Simulation summary

At the PBEsol level, CoPt8 (I4/mmm) (external pressure of 10 GPa) shows a DOS spin polarization near EF of -33.16 % and a maximum local spin moment of 2.067 μB.